Within DFT-r2SCAN, calcium manganese oxide (Ca2Mn3O8) [R-3m, #166] is found to have a density of 4.12 g/cm³, an energy above competing phases of 38 meV/atom and a cohesive energy of 5.30 eV/atom. Within rev-vdW-DF2, ThSeBr2 [C2/m, #12] (remark: the crystal is unstable) is found to have an energy to give off solid Br of 1.38 eV per Br atom.